DFT results

[MS1] Ta3Nb2Te4 (space group Cm) (remark: doubtful: it includes the strain energy of another functional's geometry): E_mix (ref. Nb5Te4 and Ta5Te4, both I4/m) = 16.52 meV/atom
[DFT (LDA)] Ta2Nb3Te4 (space group Cm) (remark: doubtful: it includes the strain energy of another functional's geometry): E_mix (ref. Nb5Te4 and Ta5Te4, both I4/m) = 10.67 meV/atom